Calculated properties

H/3C-SiC(001)-2×1, reaction Cl(g) + H* → HCl(g) (abstraction by a radical) at a surface Si atom, surface cell area 1.52 nm² by r2SCAN+rVV10 (remark: this method missed its lab check on barriers; no saddle was found; the barrier from the intact adsorbed state is unknown; the path is probably at a poor site) -> activation barrier from the start of the path 0.00 eV, overall activation energy, largest rise from any state to a later one, with desorption included 0.24 eV
[Hf(C2H4NO2)2(OH)3]− in water, pentagonal bipyramidal, singlet, ligand bound by 2 amine N and 2 carboxyl O; ligand, in any protonation state: glycinate by ωB97M-V/SMD//B3LYP-D4 with 12 explicit outer waters -> net IAO charge on the outer-sphere waters -0.51 e
monoclinic ZrO2 (space group P21/c), Sc on Zr's site next to a vacancy of O, charge +2, spin 1/2, on the O site with 3 Zr at a mean 2.09 Å, about C1 symmetry, nucleus: O with 3 Zr at 2.05 to 2.22 Å, 2.59 Å from the atom with the most spin by DD-PBE0 on HSE06 geometries -> Fermi contact hyperfine coupling a_iso of ¹⁷O -16.5 MHz, electron–nuclear dipolar coupling constant T for ¹⁷O (A∥ = A_iso + 2T) -15.5 MHz, e²qQ/h for ¹⁷O -1.81 MHz, spin density integrated over the atom's Voronoi cell 0.091 electrons
amorphous InZnO_x (In/Zn = 1/1), O atom (bonded to 4 In; 3.37 Å from the defect) at interstitial H (charge -1; as a hydroxyl; nearest metals In at 2.6 Å, Zn at 2.6 Å, In at 2.6 Å, In at 2.9 Å and Zn at 2.9 Å) by r2SCAN (remark: such values missed their lab check; a learned potential made the glass; metals trap two of the electrons, and in HSE06 such forms are almost never as stable as charge +1; includes a lasting rearrangement of the glass) -> ¹⁷O QCC (C_Q) 2.01 MHz, asymmetry parameter of the nuclear quadrupole interaction 0.45
reaction Ta(NH3)Cp2* → Ta(NH3)(Cp)* + (Cp)* on N-terminated ε-TaN(10-11) by RPBE//rev-vdW-DF2 (remark: a much lower path may exist; an earlier saddle may be higher; only an estimate, as no saddle converged) -> transition-state energy relative to the adsorbed reactant 0.37 eV
amorphous indium gallium zinc oxide with an atomic ratio of In:Ga:Zn = 2:1:3, Zn atom (bonded to 5 O; 2.41 Å from the defect) at interstitial H (charge +1; as a hydroxyl; nearest metals Zn at 2.2 Å, Zn at 2.4 Å, Zn at 2.4 Å, Zn at 2.5 Å and Zn at 3.2 Å) by r2SCAN (remark: not checked against measurements; a learned potential made the glass; includes a lasting rearrangement of the glass; without the cell's charged background, about 0.2 eV higher per unit of positive charge; with the core hole its sign may differ) -> Zn 1s XPS binding energy shift (initial-state approximation) referenced to the mean of all Zn sites in the defect-free film -0.24 eV, initial-state Zn 1s core-level binding energy shift relative to the same atom in the defect-free structure 0.21 eV
clean Pt(111) surface, one impact of a neutral 4 eV Xe atom, impact at 45° to the surface normal on a slab at 0 K, incoming line at perpendicular distances of 0.89 and 1.11 Å from two uppermost Pt atoms, depth positive below the highest host atom and negative above by r2SCAN molecular dynamics (remark: one trajectory, not a mean) -> nearest-neighbor distance of the projectile at t = 148.4 fs 2.25 Å, nearest-neighbor distance of the projectile at t = 178.4 fs 2.55 Å, nearest-neighbor distance of the projectile at t = 214.4 fs 3.14 Å, nearest-neighbor distance of the projectile at t = 250.4 fs 3.61 Å, nearest-neighbor distance of the projectile at t = 322.4 fs 4.25 Å, nearest-neighbor distance of the projectile at t = 358.4 fs 4.63 Å
Si3N4 (space group P31c), α-Si3N4-type structure, in shear on (0001) along [11-20], other stresses relaxed by r2SCAN (remark: the indices depend on the axes' setting, which may be turned 180° about c from the usual one) -> deformation energy (1.4% strain in shear) 0.9 meV per atom, deformation energy (3.5% strain in shear) 5.5 meV per atom, deformation energy (7% strain in shear) 21.9 meV per atom, deformation energy (10.5% strain in shear) 49.3 meV per atom, deformation energy (14% strain in shear) 88.0 meV per atom, deformation energy (17.5% strain in shear) 137.9 meV per atom